Crystal & Space group & Theory & Hole effective mass m$_{h}$* harmonically averaged over directions [m_e] \\
\hline
AlLuO$_{3}$ & R32 & r2SCAN & 1.654 \\
GeO$_{2}$ & Pccn & PBE & 2.954 \\